1. Cu diffusion along the coincidence interface of Ru(0001) with bcc Ta(110), coincidence lattice with 6:5 surface cells, θ = 19.5°, ε(Ta) = 0.2%, -1.8%: DFT (r2SCAN) (remark: this method missed its lab check; an idealized interface) energy of Cu in the substitutional position above its ground-state configuration there 0.00 eV
2. Mo thermal ALD on Mo(111) (precursor: Mo(C6H5C2H5)2, reactant: H2), doses: 10 Pa for 2 s then 100 Pa for 10 s, with 5 s purges, PhEt: ethylbenzene: a mean-field microkinetic model on r2SCAN+rVV10//rev-vdW-DF2 (worse than guessing on published processes) (remark: this model missed its lab check; the precursor already loosens a ligand as it lands; the model has no sink for the precursor's carbon, so any that stays limits growth; no growth of Mo, with solid MoC favoured; that may be false, as this functional puts deposition too far uphill; a gap in growth may be false, as a full layer can jam in the model) net growth per cycle (GPC) of Mo at 300 °C 0.00 atoms/nm²
3. interstitial H near the interface of amorphous La2O3 on amorphous SiO2, 2.8 Å into the amorphous La2O3 from interface 1, bonded to 1 La + 1 O at charge +1, bonded to 4 La at charge -1: HISS (remark: one site in one model; a metastable level in HSE06; the H stays a proton, with its electrons on the stack's own atoms; not converged with the cell's size; its depth differs with its charge; the same calculation in HSE06 missed its lab check) ε(0/-1) − E_VBM, a-La2O3 2.84 eV
4. bare Pt(111), O atom (bonded to H and C, and to Pt of the surface) of intact adsorbed EtOH, coverage 0.94 per nm²: RPBE ΔSCF on r2SCAN+rVV10 geometries O 1s BE (vs. EF, one-point calibration to experiment) 532.26 eV
5. gaseous GeF3Br, name: bromotrifluorogermane: binary-encounter-Bethe (BEB) theory on G0W0 levels//ωB97X-D3(BJ) (remark: this method missed its lab check) peak electron-impact total ionization cross section (TICS) 9.37 Å²
6. unmodified gold (111), ordered monolayer of the alcohol C18H38O (R-OH → RO* + ½ H2, R = octadecyl), areal density 5.49 nm⁻², 2-molecule supercell: rev-vdW-DF2 (remark: this kind of calculation missed its lab check; such tilts were far too large; without the herringbone reconstruction) average angle between the molecular tails and the surface normal 22 deg
7. vacant Ga site near the interface of pseudomorphic Al0.5Ga0.5N on GaN(0001), interface 1: Ga-polar GaN(0001) against Al0.5Ga0.5N, site 3.6 Å into GaN with 4 N neighbours: hybrid DFT (HSE06) (remark: one site in one model; the defect moves or rebonds away from this site; includes a wider rearrangement of the stack; this method missed its lab check) U_eff (q = +3) 0.75 eV
8. indium gallium oxide (amorphous, 3 In per 1 Ga), O atom (bonded to 4 In; 3.80 Å from the defect) at an O vacancy holding one H (charge -1; as H on metal; the missing O was bonded to 4 In; nearest metals In at 1.7 Å, In at 2.3 Å, In at 2.4 Å, In at 2.7 Å and In at 3.2 Å): HSE06 on r2SCAN geometries (remark: such values missed their lab check; a learned potential made the glass; it may ionize in a larger cell; metals trap two of the electrons, and in HSE06 such forms are almost never as stable as charge +1; the sign means little, as η is near 1) electric quadrupole coupling constant C_Q of the O-17 nucleus -2.68 MHz
9. sapphire (aluminum oxide), defect pair of gallium at the aluminum position and yttrium at the aluminum position, charge -1, spin 1/2, about C1 symmetry, nucleus: O with 2 Al at 1.74 to 1.83 Å, 1 Ga at 2.04 Å and 1 Y at 2.20 Å, 2.04 Å from the atom with the most spin: r2SCAN on HSE06 geometries (remark: this charge is never the stable one; in a test radical the isotropic part was over 25% off the all-electron value) isotropic hyperfine parameter a for ¹⁷O -173 MHz, uniaxial hyperfine constant b of the oxygen-17 nucleus (A∥ = a + 2b) -19.6 MHz
10. bare monoclinic HfO2(-111), reaction AlCl3 → AlCl2* + Cl* (dissociative adsorption), 1.31 nm² cell: r2SCAN+rVV10 (remark: the saddle covers only a later part of the step; so low a frequency is only rough) lower bound on the imaginary frequency of the transition state 62 cm⁻¹
11. amorphous InGaZnO4, O atom (bonded to 2 In and 1 Ga; 3.43 Å from the defect) at interstitial H (charge +1; as a hydroxyl; nearest metals Ga at 2.5 Å, Ga at 2.5 Å, In at 2.8 Å, In at 2.8 Å and Ga at 3.2 Å): HSE06 on r2SCAN geometries (remark: such values missed their lab check; a learned potential made the glass; includes a lasting rearrangement of the glass) electric quadrupole coupling constant C_Q of the O-17 nucleus 5.35 MHz
12. gallium zinc oxide (amorphous, 2 Ga per 1 Zn), O atom (neighbours Ga at 1.88 Å (which has 4 O), Ga at 1.90 Å (4 O), Ga at 1.92 Å (5 O)), pristine, quenched model 6, 1 eV broadening, energies calibrated against the measured ZnO peak: LAK with a full core hole on r2SCAN geometries (remark: not checked against measurements; a learned potential made the glass) O K-edge absorption cross section at the 1st of 2 peaks 1.26 Mb, X-ray absorption cross-section σ at the 2nd of 2 O K-edge peaks 0.67 Mb
13. calcium- and zirconium-codoped wurtzite AlN, with 8.33% and 8.33% of cation sites occupied, respectively, Al40Ca4Zr4N48 SQS (one configuration), (0001) film strained biaxially by 0%, homogeneous +P to -P or reverse switching through the layered hexagonal structure: DFT-LDA (remark: not checked against measurements) polarization reversal barrier 323.2 meV per formula unit, ΔE between final and initial polarization states, E_final − E_initial, with dopants kept on their original sites 14.3 meV per formula unit, c-axis spontaneous polarization, half the polarization change on switching 122.4 μC/cm2
14. H-terminated Ge(110) (one H per top Ge atom) with 6.6 H per nm² replaced by Br, removal of one surface atom as GeBr2(g), simulation cell with a 1.36 nm² cross-section parallel to the surface: RPBE//r2SCAN+rVV10 (remark: not checked against measurements; an upper bound) energy required for removal at the least strongly held site found, any ligands being taken from the surface 0.42 eV
15. cubic ZnS (F-43m) with I/(I+S) = 3.12% (8.0×10²⁰ cm⁻³), neutral dopants in a periodic supercell, undoped r2SCAN lattice parameters, without SOC: TASK on r2SCAN geometries (remark: not checked against measurements) dopant-induced shift of the lowest CBM sublevel -0.131 eV, unfolded spectral weight of the lowest component of the split conduction band minimum 84 %, shift of the second-lowest split CBM level upon doping 0.460 eV, spectral weight of the second-lowest sublevel of the split CBM 13 %
16. reaction SiH2(SiH3)-SiH3 + HF2⁻ (Si-Si cleavage, aqueous, Si cluster model), no additional explicit waters, 1 M etchant, associative pathway: PBE0-D3(BJ)/SMD//B3LYP-D4 (remark: this method missed its lab check; in ωB97M-V/SMD it lies below a neighboring minimum, so is no barrier from that side; with so few waters the separated reactants lie too high, so the etchant seems too reactive) ΔG‡ of TS2 (Si–Si scission, 25 °C) measured from the separated reactants 79.4 kJ/mol, Gibbs free energy of TS3 (H transfer) relative to the separated reactants at 25 °C 83.4 kJ/mol
17. CO adsorbed on Hf/N-terminated HfN(100): r2SCAN+rVV10//rev-vdW-DF2 (remark: the same calculation in rev-vdW-DF2 missed its lab check on binding energies) adsorption Gibbs free energy ΔG_ads(T, p) at T = 200 °C and p = 10 Pa, harmonic approximation -0.18 eV, adsorption Gibbs free energy ΔG_ads(T, p) at T = 300 °C and p = 10 Pa, harmonic approximation 0.04 eV, adsorption Gibbs free energy ΔG_ads(T, p) at T = 400 °C and p = 10 Pa, harmonic approximation 0.26 eV
18. clean GaN(10-10), Ga atom (in CH3Ga; bonded to C, and to 2 N and Ga of the surface) of reacted GaMe3 (split into CH3Ga (on Ga and N) and 2 × CH3 (on Ga)), adsorbed at an areal density of 1.01/nm²: HSE06 ΔSCF on r2SCAN+rVV10 geometries (remark: its lab check passed, but had no case like this; its calibration, in a metal, may not carry over; other products may be lower) Ga 2p3/2 binding energy (referenced to the vacuum level of the adsorbate-free surface, calibrated to one measured line) 1123.16 eV
19. Zn2SiO4 with an amorphous structure, reaction Si-O + NH3 → Si-NH2 + H-O of one molecule with one Si-O bond, at one 1.65 Å bond picked for a low product, with the attacked Si bonded to 4 O, and the leaving O to 1 Si and 2 Zn at angles of 119° and 123° to the bond, in the product: r2SCAN+rVV10 (remark: a learned potential made the glass; other bonds change too) Bader charge on the attacked Si atom 3.19 e, Bader charge of the leaving oxygen -1.27 e, net atomic charge of the molecule's N from Bader analysis -1.66 e, transferred-H Bader charge 0.62 e
20. MgZnO2 (Pmc21) with 12.5% of the Zn sites occupied by Mo (2.6×10²¹ cm⁻³), ordered alloy, periodic array of neutral dopants, at the undoped r2SCAN lattice, lowest competing form, site symmetry 1: DFT (r2SCAN) (remark: not checked against measurements) energy relative to the preferred form with site symmetry m 0.06 eV, mean bond distance between the molybdenum atom and its first neighbours 2.117 angstrom, smallest first-neighbour distance around molybdenum 2.014 angstrom, longest Mo nearest-neighbor bond length 2.278 angstrom, off-site displacement of the molybdenum atom 0.35 angstrom, total magnetic moment per dopant 3.89 μ_B
21. the gas-phase silylation Hf(N(CH3)2)4 + Si2H6 → Hf(N(CH3)2)3(SiH3) + SiH3N(CH3)2: ωB97M-V//ωB97X-D3(BJ) (remark: not checked against measurements) enthalpic barrier at 298 K from infinitely separated reactants along the singlet reaction path 42.4 kJ/mol
22. 4H-SiC in P63mc, B on Si's site next to vanadium (V, which isn't a vacancy) on Si's site, 4H polytype, charge -1, spin 1/2, on the hexagonal site of Si and the quasi-cubic site of Si, about C1 symmetry, nucleus: C with 1 B at 1.73 Å, 2 Si at 1.87 to 1.88 Å and 1 V at 1.95 Å, 1.95 Å from the atom with the most spin: r2SCAN on HSE06 geometries (remark: in a test radical the isotropic part was over 25% off the all-electron value) A_iso(¹³C) -17.3 MHz, b(¹³C) (where A∥ = a + 2b) 1.61 MHz
23. CuAu-I ordered InGaAs2 in P-4m2, #115, Br_i migration, an ordered alloy, path: the lowest for long-range travel within one plane, charge +1: DFT (r2SCAN) (remark: a rival form or path lies close; not checked against measurements) energy barrier to migration with the cell volume changed hydrostatically by -1.5% 1.240 eV, energy barrier to migration with the cell volume changed hydrostatically by +1.5% 1.186 eV, migration energy at -2% biaxial strain in the (001) plane 1.356 eV, migration energy at +2% biaxial strain in the (001) plane 1.073 eV, Em under uniaxial stress along [100] (tetragonal axes) at -1% strain, most favourable orientation 1.245 eV, Em under uniaxial stress along [100] (tetragonal axes) at +1% strain, most favourable orientation 1.180 eV
24. AlN(10-10) with one NH2 on each surface Al atom and one H on each surface N atom, W atom (bonded to 6 F, and to N of the surface) of intact adsorbed WF6, adsorbed at an areal density of 1.08/nm²: r2SCAN ΔSCF on r2SCAN+rVV10 geometries (remark: not checked against measurements; at best metastable, as a reacted form is lower; a bond of the surface opens; less sure, as electrons probably drifted into a level that the hole pulls down; less sure for a transition metal in a compound) W 4f7/2 binding energy shift relative to W bonded to 6 F in gas-phase WF6 -5.36 eV, W 4f7/2 final-state shift (screening part only) vs. W bonded to 6 F in WF6(g) -1.96 eV
25. amorphous In-Ga-Zn-O (In:Ga:Zn = 1:3:6), metal atom (of those within 4 Å) whose 1s level changes most at an O vacancy (charge +2): HSE06 ΔSCF on r2SCAN geometries (remark: not checked against measurements; a learned potential made the glass; most sites include a lasting rearrangement of the glass) Ga 2p XPS BE shift variability between sites where the probed atom is Ga (1 SD, n = 7) 0.44 eV, In 3d XPS BE shift variability between sites where the probed atom is In (1 SD, n = 6) 0.30 eV
26. gas-phase ligand exchange Ta((CH3)3CN)(N(CH3)2)3 + SiH2Cl2 → TaH((CH3)3CN)(N(CH3)2)2 + SiHCl2N(CH3)2: PBE0-D3(BJ)//ωB97X-D3(BJ) (remark: not checked against measurements) enthalpic barrier at 298 K from infinitely separated reactants along the singlet reaction path 20.8 kJ/mol
27. Al2Ti in Cmmm, #65, random distribution of Ti on the Al sublattice, defect site fraction 6.2/100 overall, 9% on Al sites, spin-polarized with FM initial guess: r2SCAN on PBEsol geometries (remark: this functional tends to overestimate metals' moments; relaxed without spin) average local moment magnitude 0.05 μ_B, largest local magnetic moment magnitude 0.96 μ_B
28. glassy In2O3, O atom (bonded to 3 In; to 4 In without the defect; 3.34 Å from the defect) at an O vacancy with one H 2.6 Å away (charge -1; as H on metal; the missing O was bonded to 4 In; the metals nearest to the vacant site are In at 1.8 Å, In at 2.1 Å, In at 2.3 Å, In at 3.0 Å and In at 3.9 Å): LAK on r2SCAN geometries (remark: such values missed their lab check; a learned potential made the glass; it may ionize in a larger cell; metals trap two of the electrons, and in HSE06 such forms are almost never as stable as charge +1) electric quadrupole coupling constant C_Q of the O-17 nucleus -1.92 MHz
29. reaction Ti(CH3CH(CH3)O)4* → Ti(CH3CH(CH3)O)3* + CH3CH(CH3)O* on Si/Ti-terminated C54-TiSi2(131) (axes a < b < c): harmonic transition-state theory on optB88-vdW//rev-vdW-DF2 (remark: the same calculation in rev-vdW-DF2 missed its lab check on barriers; the barrier may be too low, as DFT didn't follow the whole path) 200 °C forward rate constant, log10(k/s⁻¹) 11.0, 300 °C forward rate constant, log10(k/s⁻¹) 11.3, 400 °C forward rate constant, log10(k/s⁻¹) 11.5, log10 of the reverse reaction rate per site in s⁻¹ at unit coverages and 300 °C -1.7, log10 of the reactive sticking coefficient at 300 °C 0.0
30. hydroxylated β-Ga2O3(010), with 5.8 terminal OH and 5.8 bridging OH per nm², surface Ga atom (bonded to 5 O, and to Cl of the adsorbate; 1.7 Å below the adsorbate-free surface's top heavy atom) beside reacted HCl (split into Cl (on Ga) and H (on O)), coverage 0.73 per nm²: PBEsol ΔSCF on r2SCAN+rVV10 geometries (remark: its lab check passed, but had no case like this; other products may be lower) Ga 2p3/2 binding energy shift relative to the substrate peak 0.01 eV
31. gallium zinc oxide (amorphous, 1 Ga per 2 Zn), O atom (bonded to 2 Ga and 1 Zn; 2.82 Å from the defect) at an O vacancy holding one H (charge +1; as H on metal; the missing O was bonded to 1 Ga and 3 Zn; nearest metals Ga at 1.8 Å, Zn at 2.0 Å, Zn at 2.3 Å, Zn at 3.1 Å and Ga at 3.4 Å): HSE06 on r2SCAN geometries (remark: such values missed their lab check; a learned potential made the glass; includes a lasting rearrangement of the glass) electric quadrupole coupling constant C_Q of the O-17 nucleus 4.98 MHz
32. N(CH3)2* → CH3NCH2* + H* on Co/Si-terminated CoSi2(110): harmonic transition-state theory on rev-vdW-DF2 (remark: this method missed its lab check on barriers) 200 °C forward rate constant, log10(k/s⁻¹) 1.3, 300 °C forward rate constant, log10(k/s⁻¹) 3.3, 400 °C forward rate constant, log10(k/s⁻¹) 4.7, log10 of the reverse reaction rate per site in s⁻¹ at unit coverages and 300 °C 4.5